Computed values

crystal & symmetry & theory & formation enthalpy [eV per atom] \\
\hline
Mg4RhNi & P4/mmm & PET-OMat-S (machine-learned potential) & -0.26 \\